Calculated properties

zero-bias MIM junction of FE Hf₀.₅Zr₀.₅O₂(001) (Pca2_1) with W(110) on both sides, 8 cation planes thick, ordered alloy, bcc W strained to fit the film, abrupt single-domain model, polarization counted from cubic fluorite, with 1/2 O added for each outermost cation at its top interface, polarized toward the top interface, planes counted from the interface that the polarization points away from | r2SCAN+rVV10 (remark: not checked against measurements) | local cation–anion polar displacement normal to the interface at cation plane 2 0.27 Å | local cation–anion polar displacement normal to the interface at cation plane 3 0.28 Å | local cation–anion polar displacement normal to the interface at cation plane 4 0.29 Å | local cation–anion polar displacement normal to the interface at cation plane 5 0.29 Å | local cation–anion polar displacement normal to the interface at cation plane 6 0.29 Å | local cation–anion polar displacement normal to the interface at cation plane 7 0.29 Å
a shorted capacitor of polar (Pca21) Hf0.5Zr0.5O2 (001) between Mo(110) electrodes, 4 cation planes thick, ordered alloy, bcc Mo strained to fit the film, abrupt single-domain model, polarization counted from cubic fluorite, planes counted from the interface that the polarization points away from | r2SCAN+rVV10 (remark: not checked against measurements) | local cation–anion polar displacement normal to the interface at cation plane 2 0.27 Å | local cation–anion polar displacement normal to the interface at cation plane 3 0.28 Å
zero-bias MIM junction of FE Hf₀.₅Zr₀.₅O₂(001) (Pca2_1) with Ir(111) on both sides, 8-cation-layer ordered-alloy film, fcc Ir coherently strained to it, single domain, atomically abrupt interfaces, cubic fluorite as the polarization reference, P pointing from layer 1 to the last layer | r2SCAN+rVV10 (remark: not checked against measurements; the electrode is strained by up to 6.7%) | local cation–anion polar displacement normal to the interface at cation plane 2 0.29 Å | local cation–anion polar displacement normal to the interface at cation plane 3 0.30 Å | local cation–anion polar displacement normal to the interface at cation plane 4 0.31 Å | local cation–anion polar displacement normal to the interface at cation plane 5 0.31 Å | local cation–anion polar displacement normal to the interface at cation plane 6 0.32 Å | local cation–anion polar displacement normal to the interface at cation plane 7 0.34 Å
a shorted capacitor of polar (Pca21) Hf0.5Zr0.5O2 (001) between Si-ended WSi2(001) electrodes, 8 cation planes thick, ordered alloy, tetragonal WSi2 strained to fit the film, abrupt single-domain model, polarization counted from cubic fluorite, polarized from bottom to top, with one O moved from the film's outermost layer into the electrode at the top interface, one per 53 Å², neutral cell, planes counted from the interface that the polarization points away from | r2SCAN+rVV10 (remark: not checked against measurements) | local cation–anion polar displacement normal to the interface at cation plane 2 0.30 Å | local cation–anion polar displacement normal to the interface at cation plane 3 0.31 Å | local cation–anion polar displacement normal to the interface at cation plane 4 0.31 Å | local cation–anion polar displacement normal to the interface at cation plane 5 0.31 Å | local cation–anion polar displacement normal to the interface at cation plane 6 0.32 Å | local cation–anion polar displacement normal to the interface at cation plane 7 0.33 Å